First-principles data

compound  space group  theory  shear modulus [GPa]  Young's modulus [GPa]
MgPdIn3  P21/c, no. 14  r2SCAN+rVV10  21  58
Hf2NbMn8Al  P3m1  r²SCAN  80  184